Calculated properties

| formula | case | functional | remark | result |
|---|---|---|---|---|
| Si-decorated (0001) Σ7 twist GB in HCP Ru | replacing Ru, 2.26 solute atoms per nm² | r2SCAN | the solute changed the boundary's structure | shortest Si–Ru interatomic distance 2.40 Å; Si solute Bader net charge 0.43 e; increase in normal expansion over the pure, solute-free grain boundary 0.00 Å |
| bare α-Al<sub>2</sub>O<sub>3</sub> (0001) substrate | C atom (in C2H5Zn; bonded to 3 H and C) of reacted ZnEt2 (split into C2H5Zn (on O) and C2H5 (on Al)), coverage 0.73 × 10¹⁴ cm⁻² | HSE06 ΔSCF on r2SCAN+rVV10 geometries | not checked against measurements; other products may be lower | core-level C 1s binding-energy shift (relative to C bonded to 3 H and C in gaseous ZnEt2) 0.21 eV |